We ran r²SCAN ΔSCF on Y(Sn) in α-SnO (P4/nmm) (charge +1, atom: Sn with 4 O at 2.18 to 2.22 Å, 3.8 Å from the defect) (remark: such values missed their lab check, which had only other elements) and found that its E_B(Sn 3d) − E_B(Sn 3d, perfect crystal) is 0.32 eV, its initial-state Sn 3d binding-energy shift with respect to the pristine crystal is 0.34 eV and its final-state term of the Sn 3d CLS (referenced to the defect-free bulk) is -0.02 eV.